DLPNO-CCSD(T)/CBS//B3LYP-D4 plus ωB97M-V/SMD solvation gives the aqueous reaction in which a water molecule, assisted by NH3, cleaves the Si-H bond of SiH3-H (1 M etchant, 3 more waters treated explicitly, associative channel) (remark: this method missed its lab check; in ωB97M-V/SMD it lies below a neighboring minimum, so is no barrier from that side) a Gibbs energy of the third transition state relative to the separated reactants (H transfer, 25 °C) of 89.7 kJ/mol.
ωB97M-V/C-PCM//B3LYP-D4 predicts that the cleavage of the W–O bond by HF in water for the WO2(OH)-OWO2OH cluster model of WO3 (microsolvated by 2 extra waters, 1 mol/L etchant, metal binds the entering ligand first) (remark: this method missed its lab check; no saddle was found, so a constrained structure stands in for it; includes the metal's uptake of water; the metal may hold too few waters; forms with a further bridge, which can be much lower, were left out) has a Gibbs energy of the third transition state relative to the separated reactants (W-O breaks, 25 °C) of -12.3 kJ/mol.
PBE0-D3(BJ)/SMD//B3LYP-D4 gives aqueous-phase Si–C scission by HF in the Si(OH)3-CH2SiH3 cluster model of SiC or SiCO (dissociative reaction path, 1 M etchant, 6 added explicit waters) (remark: this method missed its lab check; no saddle was found, so a constrained structure stands in for it) a Gibbs energy of the third transition state relative to the separated reactants (Si-F forms and 2 H transfers, 25 °C) of 145.0 kJ/mol.
ωB97M-V/C-PCM//B3LYP-D4 gives hydrolysis of the Si–Ge bond in the SiGe cluster model SiF3-Ge(GeH3)3 by H2O in aqueous solution (pure water, 3 explicit water molecules added, via the associative pathway) (remark: this method missed its lab check; in ωB97M-V/SMD it lies below a neighboring minimum, so is no barrier from that side) a Gibbs energy of the third transition state relative to the separated reactants (H transfer, 25 °C) of 50.6 kJ/mol.
ωB97M-V/SMD//B3LYP-D4 gives HF + H3PO4 attack on the B-O bond of the borosilicate glass cluster B(OH)F-OSi(OH)3, aqueous phase (associative mechanism, 3 additional explicit waters, preformed etchant complex at 1 mol/L) (remark: this method missed its lab check; no saddle was found, so a constrained structure stands in for it) a Gibbs energy of the third transition state relative to the separated reactants (B-O breaks and 2 H transfers, 25 °C) of 27.6 kJ/mol.
ωB97M-V/SMD//B3LYP-D4 predicts that H3O⁺-mediated Si–N bond hydrolysis in SiF3–N(CH3)SiH3 (SiCN cluster model) in aqueous solution (1 M etchant, 3 more waters treated explicitly, associative channel) (remark: this method missed its lab check; in ωB97M-V/SMD it lies below a neighboring minimum, so is no barrier from that side) has a Gibbs energy of the third transition state relative to the separated reactants (H transfer, 25 °C) of 14.5 kJ/mol.